substitutional N on the O site near the interface of SiO₂ on the polar faces of Al₀.₂₅Ga₀.₇₅N (Al₀.₂₅Ga₀.₇₅N(000-1)/a-SiO₂, N face, interface 2, 5.5 Å into a-SiO₂, site coordinated by 2 Si) was studied in TASK (remark: one site in one model; one charge is only metastable; not converged with the cell's size; an unsure charge correction; the same calculation in HSE06 missed its lab check), where its +3/+2 trap level above the Al₀.₂₅Ga₀.₇₅N valence band edge equals -0.40 eV. a •N≡Ga2Al dangling bond with an added F, near the interface of Si₃N₄ on polar-face Al₀.₂₅Ga₀.₇₅N (1.1 Å inside Al₀.₂₅Ga₀.₇₅N from interface 2, Si₃N₄/Al₀.₂₅Ga₀.₇₅N on the (000-1) N face) was studied in HSE06 (remark: one site in one model; a metastable level; a lower structure may be missing; a nearby site is lower; a lower state of another sort isn't counted; involves a charge at which the stack's own anions bond to each other; the carrier is trapped on other atoms nearby; this method missed its lab check), where its +4/+3 trap level above the Al₀.₂₅Ga₀.₇₅N valence band edge equals 2.61 eV. Within r2SCAN, V_O near the Al₂O₃/Al₀.₂₅Ga₀.₇₅N(0001) interface (interface 1: amorphous Al₂O₃ on the (0001) Ga-terminated face of Al₀.₂₅Ga₀.₇₅N, site 0.8 Å into the Al₂O₃, bonded to 2 Al + 1 Ga) (remark: one site in one model; a metastable level in HSE06; the same calculation in HSE06 missed its lab check) is found to have a +1/0 trap level above the Al₀.₂₅Ga₀.₇₅N valence band edge of 1.53 eV.